Compound, Space group, System, Theory, Remark, Lowest plasmon energy for the electric field along the most conductive direction or averaged over directions [eV]
HfNb2Te9, P21/m, "wavelength: 633, thickness: 10", "r²SCAN, for the best-conducting or the mean polarisation", above a zero of ε1 at 2.02 eV that is too damped to count, 18.09
MgCuSn, F-43m, "wavelength: 800, thickness: 10", "PBEsol, for the best-conducting or the mean polarisation", -, 1.83